At the r2SCAN+rVV10 level, the (11-21) face of Sc2TaB6 (P6/mmm, No. 191) shows a work function of 4.2 eV.

At the r2SCAN+rVV10 level, CsAsBr4 (C2/m, No. 12) shows a net spin moment of 0.0 μB per atom.

At the an optimally tuned hybrid (PBE-based, with a spin-orbit correction) level, InAlTe3 (Cc, No. 9) shows a calculated band gap indirectness (E_dir − Eg) from the optimally tuned hybrid of 0.07 eV.

According to r2SCANh, Li16Tl15Zn16MnS32 (P1, No. 1) has a calculated energy gap of 1.3 eV.